Calculated properties

crystal; space group; system; method; remark; result
Al2GeSe; I-42d, no. 122; +1% (001) biaxial strain; SevenNet-0 (machine-learned potential); -; "energy relative to the unstrained cell 0.884 meV/atom; mean in-plane stress, positive in tension 0.595 GPa"
HfMoSi2C4; P3m1; -2% biaxial strain in the (0001) plane; DFT (r2SCAN); -; "energy relative to the unstrained cell 13.13 meV/atom; mean in-plane stress, positive in tension -8.636 GPa"
Si3Ge2Sn; I-4m2, no. 119; -1.2% [001] uniaxial strain; PET-MAD-S 1.6 (machine-learned potential); -; "energy relative to the unstrained cell 0.802 meV/atom; uniaxial stress, positive in tension -0.940 GPa"
Pd2In3; P-3m1; +2.4% uniaxial strain along [0001], other dimensions held; MACE-MPA-0 (machine-learned potential); -; "energy relative to the unstrained cell 5.352 meV/atom; uniaxial stress, positive in tension 3.271 GPa"
K2CaCl4; C2/m; +1% biaxial strain in the (010) plane; DFT-PBEsol; -; "energy relative to the unstrained cell 0.652 meV/atom; mean in-plane stress, positive in tension 0.363 GPa"
Sc4TiO8; C2/m, no. 12; -0.75% (010) biaxial strain; DFT-PBEsol; -; "energy relative to the unstrained cell 1.094 meV/atom; mean in-plane stress, positive in tension -1.960 GPa"
In3AlP3As; Amm2, no. 38; +2.4% (010) biaxial strain; r²SCAN+D3(BJ)-ATM; -; "energy relative to the unstrained cell 12.43 meV/atom; mean in-plane stress, positive in tension 3.289 GPa"
LaPtIn3; I4mm, no. 107; -2% (001) biaxial strain; PET-OMAD-S (machine-learned potential); -; "energy relative to the unstrained cell 7.616 meV/atom; mean in-plane stress, positive in tension -2.717 GPa"
α-Ga2O3; R-3c; +4.5% uniaxial strain along [1-100]; PET-OMat-S (machine-learned potential); -; "energy relative to the unstrained cell 14.48 meV/atom; uniaxial stress, positive in tension 9.783 GPa"
D019 WCo3; -; uniaxial ε_[0001] = -3%, ε_⊥ = 0; hybrid DFT (HSE06); doubtful; "energy relative to the unstrained cell 17.23 meV/atom; uniaxial stress, positive in tension -15.65 GPa"
Pb3Sn3S2Se4; P-3m1, no. 164; uniaxial ε_[1-100] = +2.25%, ε_⊥ = 0; rev-vdW-DF2; -; "energy relative to the unstrained cell 3.693 meV/atom; uniaxial stress, positive in tension 1.817 GPa"
Sr2SiF8; C2/m; +1% uniaxial strain along [001]; SevenNet-l3i5 (machine-learned potential); -; "energy relative to the unstrained cell 0.459 meV/atom; uniaxial stress, positive in tension 0.984 GPa"
ferroelectric LiTaO3; -; -3% [0001] uniaxial strain; DFT-PBEsol; -; "energy relative to the unstrained cell 6.658 meV/atom; uniaxial stress, positive in tension -6.682 GPa"
SnSi2; Imma, no. 74; -2.25% (001) biaxial strain; GFN1-xTB (tight binding); -; "energy relative to the unstrained cell 7.062 meV/atom; mean in-plane stress, positive in tension -1.958 GPa"
In4SnO8; C2/m, no. 12; -0.8% [001] uniaxial strain; DFT-PBEsol; doubtful: the cell may not be fully relaxed; "energy relative to the unstrained cell 0.409 meV/atom; uniaxial stress, positive in tension -0.347 GPa"
TaNi5; Cmmm; -2.25% biaxial strain in the (001) plane, other dimensions held; EAM (force field); -; "energy relative to the unstrained cell 17.20 meV/atom; mean in-plane stress, positive in tension -11.12 GPa"
HgZn2SeTe2; Imm2; +1% uniaxial strain along [010]; PET-MAD-S 1.6+D3(BJ) (machine-learned potential); -; "energy relative to the unstrained cell 0.496 meV/atom; uniaxial stress, positive in tension 0.565 GPa"
In4SbPBi2; I-4, no. 82; +1% (001) biaxial strain; r²SCAN+rVV10; -; "energy relative to the unstrained cell 1.215 meV/atom; mean in-plane stress, positive in tension 0.575 GPa"
In4S2Te3Se; P1, no. 1; +2% biaxial strain in (010), no Poisson relaxation; DFT (r2SCAN); -; "energy relative to the unstrained cell 4.027 meV/atom; mean in-plane stress, positive in tension 0.926 GPa"
Zr2As; I4/mmm, no. 139; -1% [001] uniaxial strain; PET-OMAD-S (machine-learned potential); -; "energy relative to the unstrained cell 1.165 meV/atom; uniaxial stress, positive in tension -2.038 GPa"
SnSi5; Imm2; -3% uniaxial strain along [001]; DFT-PBEsol; -; "energy relative to the unstrained cell 6.271 meV/atom; uniaxial stress, positive in tension -2.909 GPa"
MgCd3SeTe3; P3m1, no. 156; -1.5% [11-20] uniaxial strain; rMS-RPBEl; -; "energy relative to the unstrained cell 0.951 meV/atom; uniaxial stress, positive in tension -0.549 GPa"
AlN; F-43m, no. 216; -3% (001) biaxial strain; DFT-PBEsol; -; "energy relative to the unstrained cell 17.79 meV/atom; mean in-plane stress, positive in tension -9.395 GPa"
AgCuCdSnSeS3; P1, no. 1; -1.5% (010) biaxial strain; PET-MAD-S 1.6 (machine-learned potential); -; "energy relative to the unstrained cell 2.271 meV/atom; mean in-plane stress, positive in tension -0.998 GPa"